Computed values

compound & case & functional & result \\
\hline
gaseous [Sc(SiH3)3]2 & - & PBE0-D3(BJ) & electric dipole moment 0.09 D; HOMO level -6.54 eV; theoretical HOMO–LUMO gap 3.08 eV; zero-point vibrational energy 381.5 kJ mol⁻¹; S°(298 K) 641 J/(mol K); harmonic wavenumber of the most intense infrared absorption 830 1/cm \\
gaseous SiH3SiBr3 & - & ωB97X-D3(BJ) & electric dipole moment 1.45 D \\
single gas-phase pair of neutral Ni and Tl atoms & lowest-energy state found, μ > 0 for Tl(δ+) polarity & scalar-relativistic r2SCAN & μ(R = 0.35 Å) -2.44 D; μ(R = 0.4 Å) -2.97 D; μ(R = 0.45 Å) -0.94 D; μ(R = 0.5 Å) -1.03 D; μ(R = 0.6 Å) -0.07 D; μ(R = 0.7 Å) 0.93 D \\
gaseous CaI & name: calcium monoiodide & ωB97M-V without VV10//ωB97X-D3(BJ) & electric dipole moment 4.37 D \\
single gas-phase pair of neutral Fe and Rb atoms & lowest-energy state found, μ > 0 for Rb(δ+) polarity & scalar-relativistic r2SCAN & μ(R = 1.2 Å) -0.76 D; μ(R = 1.3 Å) -0.45 D; μ(R = 1.4 Å) 0.05 D; μ(R = 1.5 Å) 0.71 D; μ(R = 1.6 Å) 1.53 D; μ(R = 1.8 Å) 5.29 D \\
gaseous BCl & name: boron monochloride & ωB97M-V without VV10//ωB97X-D3(BJ) & electric dipole moment 1.55 D; static isotropic electronic polarizability α_iso 4.97 Å3 \\
gaseous SiMe(vinyl) & name: methyl(vinyl)silicon & ωB97M-V without VV10//ωB97X-D3(BJ) & electric dipole moment 1.30 D \\
single gas-phase pair of neutral Co and Ba atoms & lowest-energy state found, μ > 0 for Ba(δ+) polarity & scalar-relativistic r2SCAN & μ(R = 2.2 Å) 5.15 D \\
gaseous GaMe2(tBu) & - & PBE0-D3(BJ) & electric dipole moment 0.15 D; HOMO level -6.54 eV; theoretical HOMO–LUMO gap 5.94 eV; zero-point vibrational energy 502.2 kJ mol⁻¹; S°(298 K) 460 J/(mol K); harmonic wavenumber of the most intense infrared absorption 2997 1/cm \\
single gas-phase pair of neutral Li and Hf atoms & lowest-energy state found, μ > 0 for Hf(δ+) polarity & scalar-relativistic r2SCAN & μ(R = 0.125 Å) 0.28 D; μ(R = 0.15 Å) 0.22 D; μ(R = 0.2 Å) 0.16 D; μ(R = 0.25 Å) 0.20 D; μ(R = 0.3 Å) 0.27 D; μ(R = 0.35 Å) 0.77 D \\
gaseous Al(NMe3)2Cl3 & from the crystal with space group Pnma, 4 formula units per primitive cell & rev-vdW-DF2 & electric dipole moment 0.00 D; Al-Cl bond length (avg.) 2.186 Å; Al-N bond length (avg.) 2.200 Å \\
single gas-phase pair of neutral Na and Sr atoms & lowest-energy state found, μ > 0 for Sr(δ+) polarity & scalar-relativistic r2SCAN & μ(R = 0.5 Å) 3.30 D; μ(R = 0.6 Å) 1.01 D; μ(R = 0.7 Å) 2.38 D; μ(R = 0.8 Å) 2.13 D; μ(R = 0.9 Å) 2.48 D; μ(R = 1 Å) 2.33 D \\
gaseous Hf(CH2tBu)(NMe2)3 & - & PBE0-D3(BJ) & electric dipole moment 1.59 D; HOMO level -6.05 eV; theoretical HOMO–LUMO gap 5.72 eV; zero-point vibrational energy 1028.2 kJ mol⁻¹; S°(298 K) 670 J/(mol K); harmonic wavenumber of the most intense infrared absorption 2969 1/cm \\
gaseous Cu(nacnac)(vtms) & nacnac: N,N'-dimethyl-2,4-pentanediiminato, vtms: vinyltrimethylsilane & PBE0-D3(BJ) & electric dipole moment 0.16 D; HOMO level -5.13 eV; theoretical HOMO–LUMO gap 4.79 eV; zero-point vibrational energy 918.7 kJ mol⁻¹; S°(298 K) 639 J/(mol K); harmonic wavenumber of the most intense infrared absorption 1543 1/cm \\
gaseous SiH2I & - & ωB97X-D3(BJ) & electric dipole moment 0.90 D \\
gaseous SnH2I2 & - & PBE0-D3(BJ) & electric dipole moment 1.67 D; HOMO level -7.70 eV; theoretical HOMO–LUMO gap 5.56 eV; zero-point vibrational energy 39.1 kJ mol⁻¹; S°(298 K) 350 J/(mol K); harmonic wavenumber of the most intense infrared absorption 603 1/cm \\
gaseous GeH3 & name: germyl radical & ωB97M-V without VV10//ωB97X-D3(BJ) & electric dipole moment 0.09 D \\
gaseous SiH2(SiMe3) & name: dihydrido(trimethylsilyl)silicon & ωB97M-V without VV10//ωB97X-D3(BJ) & electric dipole moment 1.34 D \\
an isolated pair of neutral Ca and Se atoms & lowest electronic state found, positive if the Se end is positive & scalar-relativistic r2SCAN & μ(R = 0.25 Å) -1.58 D; μ(R = 0.3 Å) -2.60 D; μ(R = 0.35 Å) -3.09 D; μ(R = 0.4 Å) -3.90 D; μ(R = 0.45 Å) -1.63 D; μ(R = 0.5 Å) -2.40 D \\
single gas-phase pair of neutral Se and Pd atoms & lowest-energy state found, μ > 0 for Pd(δ+) polarity & scalar-relativistic r2SCAN & μ(R = 0.3 Å) -1.96 D; μ(R = 0.4 Å) -0.88 D; μ(R = 0.45 Å) -1.78 D; μ(R = 0.5 Å) -1.07 D; μ(R = 0.6 Å) -1.43 D; μ(R = 0.7 Å) -1.75 D \\
single gas-phase pair of neutral C and Tl atoms & lowest-energy state found, μ > 0 for Tl(δ+) polarity & scalar-relativistic r2SCAN & μ(R = 1.8 Å) 1.60 D; μ(R = 2 Å) 2.14 D \\
gaseous [Al(OEt)3]2 & - & PBE0-D3(BJ) & electric dipole moment 0.13 D; HOMO level -7.38 eV; theoretical HOMO–LUMO gap 7.14 eV; zero-point vibrational energy 1123.0 kJ mol⁻¹; S°(298 K) 775 J/(mol K); harmonic wavenumber of the most intense infrared absorption 1210 1/cm \\
gaseous TaCl5 & - & PBE0-D3(BJ) & μ 0.01 D; HOMO energy -9.15 eV; theoretical HOMO-LUMO gap 5.49 eV; ZPE 17.2 kJ mol⁻¹; S°(298 K) 399 J/(mol K) \\
gaseous [Ag(OMe)]2 & - & PBE0-D3(BJ) & electric dipole moment 0.00 D; HOMO level -6.17 eV; theoretical HOMO–LUMO gap 3.96 eV; zero-point vibrational energy 214.6 kJ mol⁻¹; S°(298 K) 426 J/(mol K); harmonic wavenumber of the most intense infrared absorption 1117 1/cm \\
single gas-phase pair of neutral Ca and I atoms & lowest-energy state found, μ > 0 for I(δ+) polarity & scalar-relativistic r2SCAN & μ(R = 2 Å) -2.66 D; μ(R = 2.2 Å) -2.46 D; μ(R = 2.4 Å) -2.75 D \\
gaseous Li(NMe2) & - & PBE0-D3(BJ) & electric dipole moment 5.70 D; HOMO level -4.13 eV; theoretical HOMO–LUMO gap 3.03 eV; zero-point vibrational energy 210.6 kJ mol⁻¹; S°(298 K) 293 J/(mol K); harmonic wavenumber of the most intense infrared absorption 2879 1/cm \\
gaseous GaHEt2 & name: diethylhydridogallium & ωB97M-V without VV10//ωB97X-D3(BJ) & electric dipole moment 0.64 D \\
gaseous AuCl(PMe3) & name: chloro(trimethylphosphine)gold & ωB97M-V without VV10//ωB97X-D3(BJ) & electric dipole moment 9.29 D \\
gaseous Mo(MeCp)(CO)(NO) & name: carbonyl(methylcyclopentadienyl)(nitrosyl)molybdenum & ωB97M-V without VV10//ωB97X-D3(BJ) & electric dipole moment 3.95 D \\
gaseous HfEt & - & PBE0-D3(BJ) & electric dipole moment 0.16 D; HOMO level -4.37 eV; theoretical HOMO–LUMO gap 2.88 eV; zero-point vibrational energy 161.4 kJ mol⁻¹; S°(298 K) 323 J/(mol K); harmonic wavenumber of the most intense infrared absorption 3033 1/cm \\
gaseous TiCl(OH) & name: chloro(hydroxo)titanium & ωB97M-V without VV10//ωB97X-D3(BJ) & electric dipole moment 3.08 D \\
an isolated pair of neutral Zr and Sb atoms & lowest electronic state found, positive if the Sb end is positive & scalar-relativistic r2SCAN & μ(R = 0.35 Å) -3.03 D; μ(R = 0.4 Å) 0.83 D; μ(R = 0.45 Å) -0.96 D; μ(R = 0.5 Å) -3.78 D; μ(R = 0.6 Å) -4.09 D; μ(R = 0.7 Å) -4.42 D \\